Calculated properties

compound; symmetry; system; method; remark; result
Ag6BiSbS4Se4; No. 1; -; GGA-PBEsol; -; theoretical band gap 0.00 eV
Ba3Lu2O6; No. 139; -; GGA-PBEsol; -; formation enthalpy -3.07 eV atom⁻¹
InGa5As3Sb3; Cm; Hg substituting for Ga (site 4 of 5), 20% Hg; HSE; -; theoretical gap between the highest occupied and lowest unoccupied levels 0.000 eV
Ti2Co6B (111) surface; No. 225; 8.4 Å thick film; r²SCAN; doubtful; total magnetic moment per atom 0.49 μB/atom
Ni5Si; No. 59; neutral point defect B_i, 24-atom supercell; GGA-PBEsol; -; "D(E) averaged from about 0.4 eV below to about 0.4 eV above EF 0.991 states/eV per atom; net spin magnetisation per cell 0.000 Bohr magnetons; maximum spin magnetic moment on a single atom 0.000 Bohr magnetons"
Zr2MoSi6; C222; neutral Si vacancy (next to 3 Mo, 5 Si and 2 Zr), 36-atom cell; r2SCAN+SOC; -; D(E) averaged from about 0.4 eV below to about 0.4 eV above EF 0.334 states/eV per atom
LiWF6; No. 225; point defect Ca_Li, substituted fraction x = 1/4; r²SCAN; doubtful: the average over energy may be far from the value at the Fermi level itself, and can even change the other way; D(E) averaged from about 0.4 eV below to about 0.4 eV above EF 0.928 states/eV per atom
Sc10Ge3Te3; No. 189; neutral point defect Ge_Te, 32-atom cell, chemical potentials of the pure elements; rev-vdW-DF2; doubtful: it includes the strain energy of another functional's geometry; defect formation enthalpy ΔHf -0.12 eV